DFT results

compound & symmetry & system & theory & result \\
\hline
cuprous telluride & C2/m, #12 & - & rVV10 & mean atomic volume 19.6 Å³/atom \\
TiSnSSe₃ & Cm, #8 & +2% biaxial strain in the (100) plane & r2SCAN-L & near-Fermi-level density of states (DOS, window half-width ≈ 0.2 eV) 0.262 states/eV per atom \\
Ga₅N₃Se₃ & Pmm2, #25 & - & r2SCAN meta-GGA & density 5.813 g/cm3; avg. NN distance rNN 2.091 angstrom; a 3.448 angstrom; b 10.69 angstrom; cell parameter along the c axis 4.864 angstrom; mean bond length between the N site and its 4 nearest neighbours 2.020 angstrom \\
Cd₄AsSe₂I & Aem2, #39 & - & r2SCAN meta-GGA & average electron effective mass 0.08 m₀ \\
Zr₃VSi₄C₈ & P1, #1 & - & DFT (PBEsol) & density 4.572 g/cm3; avg. NN distance rNN 1.935 angstrom; a 5.913 angstrom; b 5.924 angstrom; cell parameter along the c axis 6.560 angstrom; mean bond length between the V site and its 5 nearest neighbours 2.122 angstrom \\
Hf3TiFe4 & P4/mmm & - & r2SCAN meta-GGA & ΔHf -0.13 eV/atom \\
cesium tungsten oxide (Cs₄WO₅) & I4, #79 & - & SevenNet-l3i5 (machine-learned potential) & mean atomic volume 25.1 Å³/atom \\
intermetallic La₂LuSn₂ & Immm, #71 & - & DFT (PBEsol) & lowest ω_opt(Γ) (< 0 if imaginary) 59.15 cm⁻¹ \\
1T-palladium diselenide & P-3m1, #164 & - & revTPSS & near-Fermi-level density of states (DOS, window half-width ≈ 0.2 eV) 0.398 states/eV per atom; average band velocity magnitude at EF 5.450 10⁵ m/s \\
In₄AlN₃As₂ & Cm, #8 & -1% uniaxial strain along [010] & r2SCAN meta-GGA & near-Fermi-level density of states (DOS, window half-width ≈ 0.2 eV) 0.072 states/eV per atom; strain energy 0.648 meV/atom; uniaxial stress (+ tensile, − compressive) -1.106 GPa \\
lead zirconium titanium oxide (PbZrTi₂O₇) & P2₁/m, #11 & - & HSE06 hybrid DFT & mean atomic volume 12.9 Å³/atom \\
potassium lithium niobium oxide (K₃Li₂Nb₅O₁₅) & P4/mbm, #127 & +3% biaxial strain in the (110) plane, other dimensions held & DFT (PBEsol) & harmonic average of the effective mass of holes over crystal directions 2.026 m₀; strain energy 28.03 meV/atom; average in-plane stress (tensile positive) 10.99 GPa \\
In4BiSe3 & I4/mmm & - & DFT-LDA & near-Fermi-level density of states (DOS, window half-width ≈ 0.2 eV) 0.377 states/eV per atom \\
intermetallic CoCu₂Al₄ & C2/m, #12 & +1% biaxial strain in the (001) plane & MACE-MPA-0 (machine-learned potential) & strain energy 1.170 meV/atom; average in-plane stress (tensile positive) 1.359 GPa \\
calcium bismuth oxide (Ca₃BiO₆) & R-3, #148 & - & r2SCAN meta-GGA & ΔHf -2.23 eV/atom \\
Sb₃S₃O₂ & I4/mmm, #139 & -4.5% biaxial strain in the (001) plane & SevenNet-0+D3(BJ) (machine-learned potential) & mean atomic volume 18.1 Å³/atom \\
Y₂AsSb & P6₃/mmc, #194 & - & r2SCAN meta-GGA & mean atomic volume 27.5 Å³/atom \\
Pb₃SnSe₂Te₂ & P4mm, #99 & - & SCAN & harmonic average of the effective mass of holes over crystal directions 0.121 m₀ \\
Hg7Al & Fm-3m & - & DFT-LDA & near-Fermi-level density of states (DOS, window half-width ≈ 0.2 eV) 0.272 states/eV per atom \\
cadmium zirconate & Pnma, #62 & - & r2SCAN meta-GGA & ΔHf -2.75 eV/atom \\
niobium subcarbide & Pnnm, #58 & - & DFT (PBEsol) & mean atomic volume 13.7 Å³/atom \\
lanthanum nickel nitride (La₃NiN₃) & P4/mmm, #123 & - & MACE-MPA-0 (machine-learned potential) & ΔHf -1.19 eV/atom \\
strontium lithium titanium selenide (Sr₂Li₂TiSe₅) & C2/m, #12 & - & r2SCAN meta-GGA & mean atomic volume 23.9 Å³/atom \\
LiGeBiS3 & P3m1 & - & r2SCAN meta-GGA & ΔHf -0.62 eV/atom \\